{"compound": "CoNiSi4", "space_group": "R-3m", "system": "+0.75% uniaxial strain along [11-20]", "method": "optB88-vdW", "remark": "doubtful: it includes the strain energy of another functional's geometry", "energy relative to the unstrained cell [meV/atom]": -0.600}